Simulation summary

(11-20)-oriented PdTeSe surface in P3m1, 7.8 Å thick layer by GGA-PBEsol => density of states within about 0.2 eV of the Fermi energy 0.543 states/eV per atom
Rh in Fm-3m, (111) surface, 6.6 Å film by vdW-DF-C09 => density of states within about 0.2 eV of the Fermi energy 1.698 states/eV per atom
(0 0 1)-oriented AuAl surface in Pnma, 12.5 Å thick layer by GGA-PBEsol => density of states within about 0.2 eV of the Fermi energy 0.326 states/eV per atom
NiCu4Al5 in Cm by r²SCAN => density of states within about 0.2 eV of the Fermi energy 0.227 states/eV per atom